Task: estimate the DFT-PBEsol result for a (110) slab of CsCl-type iron rhodium (10.5 Å thick).
Answer: work function 4.95 eV

Task: estimate the PBE+D3(BJ) result for a 2D form of Bi2Te3-type indium sesquitelluride in #166 (1-layer slab).
Answer: density of states within about 0.2 eV of the Fermi level 0.397 states/eV per atom